DFT results

With HSE06, we obtain for As substituting for Ge (site 3 of 3) in Ge3Si [Pmc21] (1 in 24) a calculated widest gap near the Fermi level of 0.526 eV and a calculated gap between filled and empty levels of 0.000 eV.

With r2SCAN, we obtain for Cd substituting for Ag in Ca3Ag2Zn [C2/m] (1 in 8) a density of states within about 0.4 eV of the Fermi level of 0.681 states/eV per atom.

Calculations on an AgInSe2(11-20) slab [R3m, no. 160] (slab thickness = 4.3 Å) with PBEsol yield an electron affinity of 4.0 eV.

With HSE06, we obtain for Cr3Pt2Au3 [Cmmm] (remark: not the ground state) a calculated band gap of 0.0 eV.

Calculations on Ta11Ru [Immm, no. 71] with SevenNet-0 (machine-learned potential) yield a bulk modulus of 206 GPa.

With SevenNet-l3i5 (machine-learned potential), we obtain for Fe4RhPt [P2/m, no. 10] a volume of 13 Å³/atom.

With HSE06, we obtain for a (100) film of BaCdBiF (about 9 Å thick (on the ordered crystal's own axes), with Sb for the outermost Bi) a calculated smallest direct gap of 1.147 eV.

Calculations on a Sr4Sb2N(1 0 0) slab [I4/mmm, no. 139] (slab thickness = 12.6 Å) with HSE06 yield a density of states within about 0.2 eV of the Fermi level of 0.593 states/eV per atom.

Calculations on a neutral S vacancy (next to 1 Mn and 2 Sn) in Mn2SnS6 [C2/m] (27-atom cell) with rVV10 yield a net spin moment of the cell of 16 μB and a largest spin moment on one atom of 2.740 μB.

Calculations on a neutral In vacancy in MnPd6In [P4/mmm] (32-atom cell) with MGGAC yield a density of states within about 0.4 eV of the Fermi level of 0.774 states/eV per atom, a spin polarisation near the Fermi level of -15.22 %, a net spin moment of the cell of 21.11 μB and a largest spin moment on one atom of 4.216 μB.

In the lab, undoped Mg2SiO4 (forsterite, Pnma) shows a band gap of 8.8 eV. Calculations on a B-on-Si substitution (B(Si)) in Mg2SiO4 [P-3m1, no. 164] (1 in every 6 substituted) with HSE06 yield a calculated widest gap near the Fermi level of 5.047 eV, a calculated gap between filled and empty levels of 1.549 eV, a net spin moment of the cell of 1 μB and a largest spin moment on one atom of 0.287 μB.

With PBEsol, we obtain for YLuCl6 [Fm-3m] (remark: doubtful) a mean electron effective mass of 0.64 m_e.